ωB97X-D3(BJ) predicts that the gas-phase protolysis MoHCp(CO)3 + N2H4 → MoH(NH2NH)(CO)3 + CpH has a d(Mo-C) for the reacting bond of reactant 1 of 2.31 Å, a first-reactant Mayer bond order for the Mo–C bond that undergoes reaction of 1.96, a Hirshfeld charge q_Mo in reactant 1 of 0.30 e, a length of the reacting H–N bond in the second reactant of 1.02 Å and a H–N Mayer bond order in the second reactant (reacting bond) of 0.99.